First-principles data

formula & symmetry & case & theory & remark & result & experiment \\
\hline
gallium monophosphide (GaP) & - & on the lattice of InP & GGA-PBE & - & G_VRH 32.31 GPa; aggregate Young's modulus Y (VRH) 61.19 GPa; elastic tensor component C11 58.20 GPa; elastic tensor component C12 -1.44 GPa; elastic tensor component C44 34.09 GPa; Voigt-Reuss-Hill Poisson ratio ν_VRH -0.053 & unstrained GaP (zincblende, F-43m): shear modulus = 58 GPa (isotropic polycrystal average), Young's modulus = 142.9 GPa (isotropic polycrystal average), Poisson's ratio = 0.307 \\
ordered Ta₅Ge₁.₅Si₁.₅ & Fmm2 & - & PET-OMat-S (machine-learned potential) & - & bulk modulus 202 GPa & - \\
CdPbBi2 & P-4m2 & at 2 GPa & GGA-PBEsol & - & density of states N(E) averaged over approximately EF ± 0.2 eV 0.281 states/eV per atom; avg. Fermi velocity vF 5.078 10⁵ m/s & - \\
GeSi₁₁ & P3m1 & - & SCAN & doubtful: it includes the strain energy of another functional's geometry & formation energy 0.02 eV per atom & - \\
MoMn & Cmmm & +1% uniaxial strain along [100] & GGA-PBEsol & - & a-axis lattice constant 3.101 Å; b-axis lattice constant 4.219 Å; lattice parameter c 4.050 Å; ρ_calc 9.457 g/cm³; average nearest-neighbour interatomic distance 2.550 Å; distance from manganese to the closest atom in its first coordination shell 2.550 Å & - \\
YSc2InN4 & I4/mmm & - & GGA-PBE & without LO-TO splitting & maximum zone-center phonon frequency (no LO-TO splitting) 521 cm-1 & - \\
AuCu₂Ni₃Sn₂ & Pm & +1.2% biaxial strain in the (001) plane & revPBE & - & density of states N(E) averaged over approximately EF ± 0.2 eV 0.593 states/eV per atom; strain energy 1.833 meV/atom; average in-plane stress (tensile positive) 1.440 GPa & - \\
dichromium tritelluride (Cr₂Te₃) & P3̄1c & +1% biaxial strain in the (0001) plane & GGA-PBEsol & - & out-of-plane strain normal to (0001) -0.923 % & - \\
ordered Ca₀.₅Sr₀.₅O₂ & I422 & +1.5% uniaxial strain along [001] & vdW-DF2 & - & lowest q = 0 optical phonon frequency ν_opt (minus sign if imaginary) 165.9 cm-1 & - \\
indium(II) sulfide (InS) & - & sheet, -0.8% uniaxial strain in its plane, at right angles to a shortest lattice vector & HSE06 & - & ionization potential 6.91 eV & - \\
C₂FeLiO₆ & R32 & - & SCAN & - & highest spin moment of any atom 4.159 μB & - \\
α-germanium(II) sulfide & - & +2.4% biaxial strain in the (100) plane & LDA & without LO-TO splitting & maximum zone-center phonon frequency (no LO-TO splitting) 313 cm-1 & - \\
ordered Hg₀.₅Zn₀.₅Se & P3m1 & at 1 GPa & PBE0 & - & calculated lowest direct band-gap energy E_dir 1.400 eV & - \\
TlAlPAs & Pmn21 & - & PET-OMat-S (machine-learned potential) & - & bulk modulus 57 GPa & - \\
GeNiPtSi & Pmn2₁ & - & GGA-PBEsol & - & formation energy -0.54 eV per atom & - \\
AgAlPt₂W₁₂ & P2/m & - & EAM (force field) & - & G_VRH 129.6 GPa; aggregate Young's modulus Y (VRH) 338.8 GPa; Voigt-Reuss-Hill Poisson ratio ν_VRH 0.307; speed of sound (longitudinal, polycrystalline) 5.245 km/s; transverse wave speed cT in a polycrystalline solid 2.765 km/s; Debye temperature (elastic) 359.9 K & - \\
ordered Cd₀.₅Hg₀.₅Se & P4̄m2 & - & Stillinger-Weber (force field) & without LO-TO splitting & maximum zone-center phonon frequency (no LO-TO splitting) 243 cm-1 & - \\
NbWO4 & Cmmm & -1.6% uniaxial strain along [100] & r²SCAN & - & strain energy 5.553 meV/atom; longitudinal stress in uniaxial tension (+) or compression (−) -9.710 GPa & - \\
LaNbS₄ & I4̄m2 & on the lattice of ErNbS4 & GGA-PBEsol & - & density of states N(E) averaged over approximately EF ± 0.2 eV 0.124 states/eV per atom & - \\
lead monoselenide (PbSe) & - & sheet & r²SCAN & - & electron affinity 2.93 eV & - \\
B₄CoNi₂Ru & Pm & - & GGA-PBE & - & ρ_calc 7.857 g/cm³; average nearest-neighbour interatomic distance 1.974 Å; a-axis lattice constant 4.029 Å; b-axis lattice constant 3.045 Å; lattice parameter c 5.524 Å; conventional unit cell angle β 91.27 degrees & - \\
Br₂PPb₂Rb & P6̄m2 & -2% biaxial strain in the (0001) plane & GGA-PBE & - & average volume per atom 32.6 Å³/atom & - \\
BaO₉Sr₂Ti₃ & P3̄m1 & - & MACE-MPA-0 (machine-learned potential) & without LO-TO splitting & maximum zone-center phonon frequency (no LO-TO splitting) 771 cm-1 & - \\
CuF₄Ga & R3̄m & - & SevenNet-l3i5 (machine-learned potential) & without LO-TO splitting & maximum zone-center phonon frequency (no LO-TO splitting) 436 cm-1 & - \\
wurtzite mercury(II) telluride & - & -1.5% biaxial strain in the (11-20) plane & LDA & - & strain energy 3.028 meV/atom; average in-plane stress (tensile positive) -0.935 GPa & - \\
ordered InTe₀.₅S₀.₅ & R3̄m & - & PET-OMat-S (machine-learned potential) & without LO-TO splitting & maximum zone-center phonon frequency (no LO-TO splitting) 118 cm-1 & - \\
gallium(III) antimonide (GaSb) & - & +1.5% uniaxial strain along [110] & LDA & doubtful: so small a gap may close between the k-points & calculated band gap Eg 0.05 eV & unstrained GaSb (sphalerite, F-43m): band gap = 0.72 eV (at Γ) \\
HfSiC2 & P63mc & +1% biaxial strain in the (10-10) plane & GGA-PBEsol & - & lattice parameter c 10.82 Å; ρ_calc 7.285 g/cm³; average nearest-neighbour interatomic distance 1.949 Å; distance from hafnium to the closest atom in its first coordination shell 2.080 Å; longest Hf–X distance (X = first-shell neighbor) 2.238 Å; out-of-plane strain normal to (101̄0) -0.768 % & - \\
BaHgTe₂ & R3̄m & - & HSE06@PBE & - & calculated lowest direct band-gap energy E_dir 0.890 eV & - \\
Co₂Ni₂Pt & R3m & - & PET-OMat-S (machine-learned potential) & without LO-TO splitting & maximum zone-center phonon frequency (no LO-TO splitting) 275 cm-1 & - \\
BrPbS₂Sb & C2/m & - & GGA-PBE & doubtful & directionally averaged hole effective mass (harmonic mean) 0.790 mₑ & - \\
AgNi & R3̄m & - & GGA-PBE & - & magnetization M 0.12 μB per atom & - \\